{"compound": "clean (0001) surface of β-Si₃N₄", "system": "F atom (bonded to C, and to Si of the surface) of intact adsorbed CHF3, adsorption density 0.67 nm⁻²", "method": "r2SCAN ΔSCF on r2SCAN+rVV10 geometries", "remark": "its lab check passed, but had no case like this; the surface is metastable, as it has a lower form; at best metastable, as a reacted form is lower; less sure, as electrons probably drifted into a level that the hole pulls down", "binding energy Eb of the fluorine 1s level with respect to the vacuum level of the surface without adsorbates (calibrated to one measured line) [eV]": 693.99}
{"compound": "Al1 Ti1", "space_group": "P4/mmm", "system": "L1₀, (110)[11̄0] shear, other stresses relaxed", "method": "r2SCAN", "remark": "run without spin, though a magnetic state lies lower at the highest stress", "elastic strain energy per atom at a shear strain of 21% [meV/atom]": 94.2, "elastic strain energy per atom at a shear strain of 22.5% [meV/atom]": 106.9, "elastic strain energy per atom at a shear strain of 24.5% [meV/atom]": 123.1, "elastic strain energy per atom at a shear strain of 28% [meV/atom]": 148.7}
{"compound": "H-covered GaP(001)-2×2", "system": "reaction Zn(C2H5)2(g) + H* → ZnC2H5* + C2H6(g) (exchange with a surface group; the molecule's C atom bonds to the surface group's H atom, and the rest of the molecule stays on the surface) at a surface P atom, one H on each dimer, 1.18 nm² cell", "method": "transition-state theory on r2SCAN+rVV10", "remark": "not checked against measurements", "log10 of the pseudo-first-order rate constant (s⁻¹) for reaction of a free site with the gas at 1 Torr and 400 °C": 0.8, "log10 of the pseudo-first-order rate constant (s⁻¹) for reaction of a free site with the gas at 1 Torr and 550 °C": 1.0, "log10 of the pseudo-first-order rate constant (s⁻¹) for reaction of a free site with the gas at 1 Torr and 700 °C": 1.3, "log_10 k(400 °C) for barrier crossing by the adsorbed reactant (k in s⁻¹)": 7.2, "log_10 k(550 °C) for barrier crossing by the adsorbed reactant (k in s⁻¹)": 8.3, "log_10 k(700 °C) for barrier crossing by the adsorbed reactant (k in s⁻¹)": 9.0}
{"compound": "•In≡P2O dangling bond with an added F, near the HfO₂/InP(001) interface with In termination", "system": "interface 2: InP(001)/HfO₂, lower InP face, cation termination, 1.0 Å into InP", "method": "HSE06", "remark": "one site in one model; the carrier is trapped on other atoms nearby; the site was built around H, so may be tight; a lower structure may be missing; not checked against measurements", "E_bind of F (isolated-atom reference, positive = stable against loss of the atom), same charge 0 with and without the atom [eV]": 4.90}